crystal; space group; case; functional; remark; result
amorphous WO3 with 4.1 OH/nm² (model of the native oxide on W); -; reaction O-H* + MoCp2H2 → O-MoH2(C5H5)* + CpH (MoCp2H2 = bis(cyclopentadienyl)dihydridomolybdenum), surface cell area 1.46 nm²; r²SCAN+rVV10; "this method missed its lab check on barriers; one patch of a glass that a learned potential made"; "activation barrier from the adsorbed state 0.96 eV; saddle-point energy relative to the isolated reactants -0.39 eV"
aqueous reaction of water with the SiO2 model cluster Si(OH)2F-OSiH3 that breaks the Si–O bond; -; model with 3 extra explicit waters, reacting associatively in pure water; r²SCAN-D4/SMD//B3LYP-D4; "this method missed its lab check; the change with temperature is unreliable"; "common logarithm of the transition-state theory (TST) rate per bond per second in pure water at 80 °C 4.2; common logarithm of the transition-state theory (TST) rate per bond per second in pure water at 160 °C 4.2"
hexagonal Pd2Ge; P-62m; r2SCAN structure; r²SCAN + Boltzmann transport with a constant mean free path; not checked against measurements; "three-axis average of the transverse orbital MR at a field-mean free path product of 100 T nm 2.4 %; three-axis average of the transverse orbital MR at a field-mean free path product of 1000 T nm 55 %; orbital LMR at B × MFP = 100 T nm (mean of three axes) 0.75 %; orbital LMR at B × MFP = 1000 T nm (mean of three axes) 13 %"
aqueous cleavage of the Ge-H bond of GeH(GeH3)2-H (a cluster model of germanium) by F⁻ with NH4⁺; -; 3 additional explicit water molecules, 1 M preassociated etchant, direct pathway without adduct formation; ωB97M-V/SMD//B3LYP-D4; this method missed its lab check; "free energy of the pre-reaction complex with respect to the isolated reactants at 25 °C 26.6 kJ/mol; transition-state Gibbs energy with respect to the separated reactants at 25 °C (Ge-F bond forming, Ge-H bond breaking, hydrogen transfer) 149.2 kJ/mol; Gibbs free energy of the product complex relative to the separated reactants at 25 °C 44.4 kJ/mol"